Simulation summary

compound & case & theory & remark & initial-state O 1s core-level shift (CLS) from the mean O binding energy in the defect-free film [eV] & initial-state chemical shift of the O 1s XPS binding energy from the same atom's defect-free value [eV] \\
\hline
InGaZnO4 (amorphous, low density, 5.24 g/cm³) & O atom (bonded to 1 In, 1 Ga and 1 Zn; 2.56 Å from the defect) at an O vacancy holding one H (charge -1; as H on metal; the missing O was bonded to 1 In, 1 Ga and 1 Zn; nearest metals In at 1.5 Å, Ga at 1.7 Å, Zn at 1.9 Å, Zn at 3.4 Å and Zn at 3.4 Å) & r²SCAN & not checked against measurements; a learned potential made the glass; metals trap two of the electrons, and in HSE06 such forms are almost never as stable as charge +1; without the cell's charged background, about 0.2 eV higher per unit of positive charge; with the core hole its sign may differ & -0.17 & 0.11 \\